Calculated properties

transition-state theory on HSE06-D3(BJ)//r2SCAN+rVV10 run on amorphous SiO2 surface with an OH density of 4.1 nm⁻², reaction O-H* + MoCl5 → O-MoCl4* + HCl at a full inhibitor layer of butyl(dimethylamino)dimethylsilane (bound by SiMe2(nBu)(NMe2) + H* → SiC6H15* + C2H7N; 2.1 per nm²), less one molecule per cell,, surface cell area 1.45 nm², p = 10 Pa (remark: not checked against measurements; one patch of a glass that a learned potential made; the slab has a lower form; with estimated vibrations) finished: activation energy of the reaction from the adsorbed state, from the local Arrhenius slope at 400 °C = 0.66 eV, lg(k/s⁻¹) for the reaction starting from the adsorbed state, 400 °C = 6.7, log10 kr (reverse reaction, kr in s⁻¹) at 400 °C = 5.6, Arrhenius-form activation energy for release of the gaseous product from the surface at 400 °C = 0.26 eV, log10 of the first-order rate constant for desorption of the gaseous product in s⁻¹ at 400 °C = 12.4, base-10 logarithm of the reactive sticking coefficient, 400 °C = -4.4
r2SCAN on r2SCAN+rVV10 geometries run on bare a-InGaZnO4, reacted InEt3 (split into C4H10In (on O) and C2H5 (on In)), adsorbed at an areal density of 0.86/nm² (remark: one small patch, and a learned potential made the glass; other products may be lower) finished: E_vac(with adsorbate) − E_vac(without adsorbate) = -1.02 eV
rev-vdW-DF2 run on Ru(PF3)5(ads) → Ru(PF3)4(ads) + PF3(ads) on I-covered Ru(0001), initial I coverage 2.5 atoms nm⁻², cell cross-section 1.59 nm^2 (remark: this method missed its lab check on clean surfaces' barriers; the layer has a lower arrangement that the search missed; the search may have missed a lower arrangement of the layer; the saddle is mainly another motion than the bond's breaking; a reactant or product has no intact minimum; further bonds break past the saddle) finished: ETS − EIS, with the adsorbed reactant as initial state = 0.58 eV, ETS − E(gas-phase reactant) = -0.10 eV
r2SCAN+rVV10 run on bare Ir(111) following nitrogen adsorption, 7.9 × 10¹⁴ cm⁻² N added, reaction N(g) → N(surface), 0.76 nm^2 surface supercell (remark: this method missed its lab check) finished: mean energy change of the reaction on going from zero to this coverage = -4.69 eV